Computed values

Calculations on titanium diphosphide (TiP₂) [Pnma, no. 62] with derived from the RPA on formation and cohesion (on PBEsol's orbitals) yield a ΔEf per P atom (RPA) of -1.26 eV.
With derived from the RPA on formation and cohesion (on PBEsol's orbitals), we obtain for Nb₂P₅ [C2/m, no. 12] a ΔEf per P atom (RPA) of -0.91 eV.